Task: estimate the r²SCAN+rVV10 with HSE06 band edges result for cubic CsF(100)/cubic Si(100).
Answer: valence band offset ΔE_v (positive if lower in the substrate) -4.01 eV and conduction band offset ΔE_c (positive if lower in the substrate) 2.22 eV

Q: What does r²SCAN+rVV10 with HSE06 band edges give for orthorhombic Te2SO7(010)/TiO2(100) [P4_2/mnm]?
A: The valence band offset ΔE_v (positive if lower in the substrate) is -1.83 eV and the conduction band offset ΔE_c (positive if lower in the substrate) is -0.380 eV.

Task: estimate the r²SCAN+rVV10 with HSE06 band edges result for cubic AgBr(100)/cubic NaCl(100).
Answer: valence band offset ΔE_v (positive if lower in the substrate) 2.49 eV and conduction band offset ΔE_c (positive if lower in the substrate) -2.25 eV

Q: What does r²SCAN+rVV10 with HSE06 band edges give for P4mm BaTiO3(110) on R-3c AlF3(10-14)?
A: The valence band offset ΔE_v (positive if lower in the substrate) is 4.01 eV and the conduction band offset ΔE_c (positive if lower in the substrate) is -3.45 eV.

Q: What does r²SCAN+rVV10 with HSE06 band edges give for cubic ScAuSn(110)/tetragonal SnO2(100)?
A: The valence band offset ΔE_v (positive if lower in the substrate) is 3.62 eV and the conduction band offset ΔE_c (positive if lower in the substrate) is 0.921 eV.

Q: What does r²SCAN+rVV10 with HSE06 band edges give for R-3m RbPrSe2(0001) on R-3m Sb2Te3(0001) (remark: 4f levels left out)?
A: The valence band offset ΔE_v (positive if lower in the substrate) is 0.457 eV and the conduction band offset ΔE_c (positive if lower in the substrate) is 2.76 eV.

Task: estimate the r²SCAN+rVV10 with HSE06 band edges result for tetragonal Bi2OS2(001)/cubic Si(100).
Answer: valence band offset ΔE_v (positive if lower in the substrate) -0.848 eV and conduction band offset ΔE_c (positive if lower in the substrate) -1.02 eV

Q: What does r²SCAN+rVV10 with HSE06 band edges give for Pnma SrCO3(001) on I4/mmm Ba2PbO4(112)?
A: The valence band offset ΔE_v (positive if lower in the substrate) is -0.916 eV and the conduction band offset ΔE_c (positive if lower in the substrate) is 3.08 eV.